With GAM, we obtain for the (1 0 0) surface of In2AgAsSe2 (I-4m2) (t_film = 4.3 Å) a surface energy of 0.27 J/m2.

With r2SCAN meta-GGA, we obtain for the (0 0 1) surface of Co2Cr (Cmcm) (t_film = 3.9 Å) (remark: doubtful) a net magnetic moment of 0.04 μB/atom.

Calculations on the S_As defect in In4AsSb3 (P-1) (1/4 substitution) with SevenNet-l3i5 (machine-learned potential) yield a substitution energy of -1.29 eV.

With HSE06 hybrid DFT, we obtain for the V_Zn[0] defect (8-fold site) in Zn6Au3La2 (P31m) (calculated in a cell of 33 atoms) a density of states within about 0.4 eV of the Fermi level of 0.510 states/eV per atom.

Calculations on the (0 1 0) surface of CrSrBaO4 (P2_1/m) (t_film = 11.5 Å) with HISS (remark: doubtful: it includes the strain energy of another functional's geometry) yield a surface energy of 0.50 J/m2.

Calculations on the (1 1 0) surface of AcOH (F-43m) (t_film = 10.3 Å) with SCAN (remark: doubtful: it includes the strain energy of another functional's geometry) yield a surface energy of 0.78 J/m2.

Calculations on Te substituting for Sb in CdSb2 (I4122) (1 in 16) with GAM (remark: doubtful: it includes the strain energy of another functional's geometry) yield a substitution energy of -0.12 eV.

Calculations on Sn4AgPt3Ba2 (P-4m2) with r2SCAN meta-GGA yield a lattice constant a of 4.782 Å and a lattice constant c of 10.79 Å.

With r2SCAN meta-GGA, we obtain for RbK2Bi (P-6m2) a volume of 47.3 Å³/atom.

With r2SCAN meta-GGA, we obtain for O substituting for N in Cr3PtN (R-3m) (1 in 7) a lattice constant a of 5.546 Å, a lattice constant c of 6.796 Å and a mean distance from the doped site to its 6 nearest neighbours of 1.997 Å.

Calculations on Sn2VTiS8 (P2/m) with r²SCAN+D3(BJ) yield a volume of 20.8 Å³/atom.

Calculations on As substituting for O (next to 4 Cu) in Ag2Cu2O3 (Fddd) (1 in 12) with BEEF-vdW (remark: doubtful: it includes the strain energy of another functional's geometry) yield a substitution energy of 1.64 eV.